Computed values

| crystal | symmetry | theory | density of electronic states g(E) within roughly 0.4 eV on either side of the Fermi level [states/eV per atom] | spin polarization ratio near the Fermi energy [%] | maximum spin magnetic moment on a single atom [μ_B] |
|---|---|---|---|---|---|
| Mg14CrGa | P-6m2 | optB88-vdW | 0.394 | -9.60 | 4.039 |